Computed values

## inverse spinel zinc orthostannate [No. 91], sodium substitutional on tin
DFT-r2SCAN results
remark: this charge state isn't settled
distance from the Na atom to its nearest neighbour, O (charge +2): 2.15 Å
displacement of the Na atom from the lattice site (charge +2): 0.27 Å
distance from the Na atom to its nearest neighbour, O (charge 0): 2.17 Å
displacement of the Na atom from the lattice site (charge 0): 0.29 Å
distance from the Na atom to its nearest neighbour, O (charge -1): 2.17 Å
displacement of the Na atom from the lattice site (charge -1): 0.29 Å

## CuAu-I ordered As$_2$GaIn [No. 115], niobium substitutional on gallium, chemically ordered alloy, most stable configuration at every charge state
DFT-HSE06 results
remark: not checked against measurements
transition level above valence band (+1/0): 0.40 eV
pressure coefficient of the transition level's height above the valence band (+1/0): -2 meV/GPa
pressure coefficient of the transition level's depth below the conduction band (+1/0): 106 meV/GPa

## a single Ti adatom at a B step (with a triangular microfacet) of Al(111)
transition-state theory on PBEsol with r2SCAN+rVV10's prefactor results
remark: the same calculation in r2SCAN+rVV10 missed its lab check on barriers; the adatom is metastable, as it's lower once it enters or rearranges the surface; functionals disagree on its spin; the prefactor is assumed, and may be tenfold off
rate per path of hopping along the step's foot (25 °C): 2.1e+09 s⁻¹
rate per path of hopping along the step's foot (100 °C): 9.1e+09 s⁻¹
rate per path of hopping along the step's foot (250 °C): 4.7e+10 s⁻¹
rate per path of hopping along the step's foot (400 °C): 1.2e+11 s⁻¹

## an O vacancy with added H near the interface of amorphous La2O3 on amorphous SiO2, 6.1 Å into the amorphous La2O3 from interface 1
HISS results
remark: one site in one model; a metastable level in HSE06; the passivant doesn't stay bonded at the defect; its depth differs with its charge; the same calculation in HSE06 missed its lab check
transition level above valence band of amorphous La2O3 (+3/+2): 3.87 eV

## shorted capacitor of (0001)-oriented wurtzite-type GaN with (001)-oriented, NiO$_2$-terminated LaNiO$_3$ electrodes, film of 8 cation planes, electrodes of cubic perovskite LaNiO$_3$ strained to match it, single polarization domain
r2SCAN+rVV10 results
remark: not checked against measurements; an electrode reconstructed; an interface reacted
out-of-plane polarization in the film's middle as a share of the bulk's: 100 %

## saddle point for the gas-phase WH$_2$(O)F$_2$ + SiH$_4$ → WH$_3$(O)F + SiH$_3$F ligand-exchange reaction, on the singlet potential energy surface
ωB97X-V results
Si-F distance (forming bond): 1.89 Å
Si-F Mayer bond order (forming bond): 0.53

## gas-phase dissociation La(OH)(OiPr)2 → La(OH)(OiPr) + OiPr
r2SCAN-D4//ωB97X-D3(BJ) results
remark: not checked against measurements
bond dissociation energy at 0 K: 4.48 eV

## gas-phase protolysis Ni(CH2CHCH2)Cp + CH3SH → Ni(CH2CHCH2)(CH3S) + CpH
transition-state theory with Eckart tunneling on ωB97M-V//ωB97X-D3(BJ) results
remark: this method missed its lab check on rates; part of the path wasn't followed, so the barrier may be higher
log10 of the reaction probability per collision (100 °C, high-pressure limit): -14.7
log10 of the reaction probability per collision (200 °C, high-pressure limit): -12.7
log10 of the reaction probability per collision (300 °C, high-pressure limit): -11.4
log10 of the reaction probability per collision (400 °C, high-pressure limit): -10.5

## fluorine-terminated (101) surface of α-cristobalite SiO$_2$ with 4.9 F atoms/nm², Ta atom (bonded to 5 Cl, and to F of the surface) of intact adsorbed TaCl5, adsorption density 0.61 nm⁻²
HSE06 ΔSCF on r2SCAN+rVV10 geometries results
remark: not checked against measurements; less sure for a transition metal in a compound
core-level Ta 4f7/2 binding-energy shift (relative to Ta bonded to 5 Cl in gaseous TaCl5): -0.51 eV

## Co interstitial in a-Zn$_2$SiO$_4$, charge state +1, averaged over the lowest-energy site in each cell
DFT-r2SCAN results
remark: a learned potential made the glass; charge or spin leaves the guest in some cells
Bader charge of Co: 1.15 e
net spin moment: 3 μB

## alpha-SnO [P4/nmm], K on Sn's site, charge -1, atom: Sn with 4 O at 2.15 to 2.30 Å, 3.7 Å from the defect
DFT-r2SCAN results
Bader charge of Sn (ground state): 1.32 e
change in the Bader charge of Sn (from the perfect crystal): 0.00 e

## near-interface Si dangling bond (back bonds: 2 Si, 1 O) in Al$_2$O$_3$ on Si(001), 0.6 Å into the Si from interface 2, the lower (001) face of Si against Al2O3, total charge 0, reaction: Si• + NH3 → Si-NH2 + H
r2SCAN + transition-state theory with a kT/h prefactor results
remark: one path at one site in one model; the bonds that change differ from those named; the released atom ends up bonded, not free; not checked against measurements
log10 of the zero-point-corrected reverse rate per second (at 125 °C): 0.8
log10 of the zero-point-corrected reverse rate per second (at 400 °C): 6.0